Computed values

## Ta2Cr3B4 (#12)
DFT (r2SCAN) results
density ρ: 10.19 g/cm^3
energy relative to competing phases: 124 meV/atom
cohesive energy per atom: 6.16 eV atom⁻¹
density of states at the Fermi level: 0.37 per eV per atom

## LaNi (#63), spin-paired calculation
DFT (r2SCAN) results
density ρ: 7.22 g/cm^3
cohesive energy per atom: 4.56 eV atom⁻¹
density of states at the Fermi level: 0.80 per eV per atom

## CaVO2 (#166)
r2SCAN+U results
density ρ: 4.40 g/cm^3
energy relative to competing phases: 26 meV/atom

## Ta6Cu8Be15 (Fm-3m)
DFT (r2SCAN) results
density ρ: 9.22 g/cm^3
energy relative to competing phases: -45 meV/atom
cohesive energy per atom: 4.92 eV atom⁻¹
density of states at the Fermi level: 0.19 per eV per atom